DFT results

Within LDA, TiHf2SiO8 [I-4m2] (+2% biaxial strain in (001), no Poisson relaxation) is found to have a ⟨d_NN⟩ of 1.790 Å, a shortest Ti nearest-neighbour distance of 1.789 Å and a longest Ti bond length in the first coordination shell of 1.789 Å.

thortveitite-type In2Si2O7 (at the lattice parameters of Sc2Si2O7) was studied in PBE, where its ⟨d_NN⟩ equals 1.714 Å and its ⟨d⟩ from the In site to its 6 NNs equals 2.161 Å.

A two-dimensional structure of SnSe (in-plane ε_xx = ε_yy = +2.4%) was studied in PBE, where its ⟨d_NN⟩ equals 2.714 Å, its distance between the outermost atomic planes equals 2.744 Å, its shortest Sn nearest-neighbour distance equals 2.714 Å and its longest Sn bond length in the first coordination shell equals 3.397 Å.

Within PBEsol, Al3BN4 [P-43m] (+3.6% biaxial strain in (001), no Poisson relaxation) is found to have a ⟨d_NN⟩ of 1.779 Å, a shortest B nearest-neighbour distance of 1.693 Å and a longest B bond length in the first coordination shell of 1.693 Å.

Within PBE, WTa [Cmmm] (uniaxial [010] strain of +3%, laterally clamped) is found to have a ⟨d_NN⟩ of 2.793 Å, a shortest W nearest-neighbour distance of 2.793 Å and a longest W bond length in the first coordination shell of 2.880 Å.

SnTiMn2O6 [R3] (at the lattice parameters of Mn2ZrSnO6) was studied in PBE, where its ⟨d_NN⟩ equals 2.035 Å and its ⟨d⟩ from the Ti site to its 6 NNs equals 2.058 Å.

Ga2Ca5As6 [Pbam] (+2.4% biaxial strain in (100), no Poisson relaxation) was studied in r2SCAN, where its ⟨d_NN⟩ equals 2.715 Å, its shortest Ga nearest-neighbour distance equals 2.482 Å and its longest Ga bond length in the first coordination shell equals 2.710 Å.

Within PBEsol, Mo2Ti2CN [Imm2] (+1.6% biaxial strain in (100), no Poisson relaxation) is found to have a ⟨d_NN⟩ of 2.042 Å, a shortest N nearest-neighbour distance of 2.000 Å and a longest N bond length in the first coordination shell of 2.136 Å.

A two-dimensional structure of TiZrS2Se2 (uniaxial strain of +2% parallel to the shortest primitive vector, no Poisson relaxation) was studied in PBEsol, where its ⟨d_NN⟩ equals 2.490 Å, its distance between the outermost atomic planes equals 3.014 Å, its shortest S nearest-neighbour distance equals 2.426 Å and its longest S bond length in the first coordination shell equals 2.519 Å.

Within PBEsol, TiW [Cmmm] (-3% biaxial strain in the (001) plane, other dimensions held) is found to have a ⟨d_NN⟩ of 2.664 Å, a shortest W nearest-neighbour distance of 2.664 Å and a longest W bond length in the first coordination shell of 2.685 Å.

Within PBEsol, spinel Ti2LiO4 [Fd-3m] (+1.5% biaxial strain in (001), no Poisson relaxation) is found to have a ⟨d_NN⟩ of 2.003 Å, a shortest Li nearest-neighbour distance of 2.022 Å and a longest Li bond length in the first coordination shell of 2.022 Å.

Within PBEsol, Mo2Ir2NiSi4 [P3m1] (on the lattice of Mo2Co2NiSi4) is found to have a ⟨d_NN⟩ of 2.290 Å and a ⟨d⟩ from the Ir site to its 8 NNs of 2.388 Å.

Within PBE, Zn2GeSiN4 [P21] (+4.5% biaxial strain in (100), no Poisson relaxation) is found to have a ⟨d_NN⟩ of 1.899 Å, a shortest Ge nearest-neighbour distance of 1.907 Å and a longest Ge bond length in the first coordination shell of 1.928 Å.

InB3P4 [P-43m] (uniaxial [111] strain of +2.4%, laterally clamped) was studied in PBE, where its ⟨d_NN⟩ equals 2.114 Å, its shortest In nearest-neighbour distance equals 2.377 Å and its longest In bond length in the first coordination shell equals 2.383 Å.

Within r2SCAN, RuSi [P213] (at the lattice parameters of CoSi) is found to have a ⟨d_NN⟩ of 2.271 Å and a ⟨d⟩ from the Ru site to its 13 NNs of 2.508 Å.

Within PBEsol, beta-quartz SiO2 ([0001], [11-20] shear strain component = +1.2%) is found to have a ⟨d_NN⟩ of 1.617 Å, a shortest Si nearest-neighbour distance of 1.617 Å and a longest Si bond length in the first coordination shell of 1.618 Å.